Simulation summary

silicon, In-vacancy complex, net spin moment: 0 μB for charge +1, 1 μB for charge 0
functional: DD-r2SCAN
remark: it has rearranged away from the named sites; such values missed their lab check
relaxation energy (charge +1, from the geometry of charge 0): 0.03 eV
Huang Rhys factor (charge +1, from the geometry of charge 0): 1.4
effective phonon energy (charge +1, along the +1/0 configuration coordinate): 25 meV
relaxation energy (charge 0, from the geometry of charge +1): 0.03 eV
Huang Rhys factor (charge 0, from the geometry of charge +1): 1.3
effective phonon energy (charge 0, along the +1/0 configuration coordinate): 25 meV

amorphous SiO2 with a surface OH density of 4.1 nm⁻², band of the antisymmetric C-H stretch of CH3 bonded to N (the 2nd highest in wavenumber of 3 such; one mode per cell) at the reacting site after the step O-H* + O-Hf(C5H5)(NMe2)2* → (O)2Hf(C5H5)(NMe2)* + HNMe2 (earlier: HfCp(NMe2)3 binds at O-H and loses NMe2 as HNMe2), slab model with a cell area of 1.5 nm²
functional: r2SCAN+rVV10
remark: one small patch, and a learned potential made the glass; the product may have lower forms
mean length of the stretching bonds: 1.096 Å
Cartesian force constant between the bond's two atoms (along the bond): 29.1 eV/Å²

amorphous In-Ga oxide (In:Ga = 3:1), Ga atom (bonded to 4 O; 3.03 Å from the defect) at an O vacancy (charge +2; the missing O was bonded to 3 In and 1 Ga; nearest metals In at 2.4 Å, In at 2.4 Å, In at 2.7 Å, Ga at 3.0 Å and Ga at 3.5 Å)
functional: r2SCAN meta-GGA
remark: such values missed their lab check; a learned potential made the glass; includes a lasting rearrangement of the glass
quadrupole coupling C_Q of ⁷¹Ga: 17.0 MHz
field-gradient asymmetry η: 0.80

epitaxial Al0.25Ga0.75N on GaN(0001) with no misfit strain relaxation, Ga atom (bonded to 1 H at 1.83 Å and 4 N at 1.99 to 2.04 Å; bonded to the added H; 6.1 Å into the Al0.25Ga0.75N from the interface at the N face (000-1) of GaN) at interstitial H (charge -1; 5.4 Å into the Al0.25Ga0.75N from the interface at the N face (000-1) of GaN) in a stack
functional: HSE06 hybrid DFT
remark: one small model of the interface; the alloy is an ordered stand-in
intrinsic-atomic-orbital (IAO) charge of Ga (ground state): 0.82 e

In-Ga-Zn oxide (amorphous, 3:1:2 metal atomic ratio), O atom (bonded to 3 In at 2.01 to 2.09 Å), melt-quench model no. 4, without defects
functional: LAK on r2SCAN geometries
remark: such values missed their lab check; a learned potential made the glass
quadrupole coupling C_Q of ¹⁷O: 5.04 MHz

gaseous As(O)H2, name: dihydridooxoarsenic
functional: ωB97X-D3(BJ)
As-O distance: 1.669 Å
As-H distance (center to ligand): 1.520 Å
H-As-H angle: 100 degrees
H-As-O angle: 107 degrees

zinc-blende aluminium phosphide, substitutional Ta on the Al site, 1×10^20 uncharged defects per cm³, each with 2 unpaired electrons
functional: r2SCAN + T-matrix and Boltzmann transport
remark: this method missed its lab check; leaves out scattering by the defect's spin or reorientation
lattice thermal conductivity at 300 K (with only the defect's mass change): 40.4 W/(m K)
lattice thermal conductivity at 300 K (with only the defect's force-constant change): 79.0 W/(m K)

SiO2 on Si(001) (model 2), Si atom (bonded to 1 H at 1.49 Å and 3 Si at 2.36 to 2.39 Å; bonded to the added H; 2.5 Å into the Si from the interface) at a regular Si-Si bond with added 2 H (charge 0; 1.3 Å into the Si from the interface) in a stack
functional: r2SCAN ΔSCF on HSE06 geometries
remark: atoms' shifts narrowly missed their lab check; one small model of the interface; atoms move off their sites; the named bond stays whole, and another breaks; the frozen core made Si's shifts 12% too large in test molecules
core-level Si 2p binding-energy shift (relative to the mean line inside the Si without the defect): 0.16 eV